r²SCAN gives SnAu3Ag6 (space group P2_1/m, monoclinic) an electrons per atom (filled shells, Sn 5p) of 3.0 and a band centre from the Fermi level (filled shells, Sn 5p) of -3.55 eV. r2SCAN+rVV10 gives YbLiFr2I6 (space group Fm-3m, cubic) an electrons per atom (filled shells, Yb 5d) of 2.0, an electrons per atom (filled shells, Yb 4f) of 13.3, a band centre from the Fermi level (filled shells, Yb 4f) of -1.47 eV, an electrons per atom (filled shells, I 5p) of 5.5 and a band centre from the Fermi level (filled shells, I 5p) of -1.29 eV. r²SCAN predicts that LaMgGa6 (space group Pmm2) has a width of hyperbolic range of 0.00 eV and a mean interband ε2 from 800 to 2500 nm of 83. r²SCAN predicts that Hf3Fe4Ge4 (space group Immm) has a mean Bader charge (Hf) of 1.57 e, a mean Bader charge (Fe) of -0.06 e and a mean Bader charge (Ge) of -1.12 e.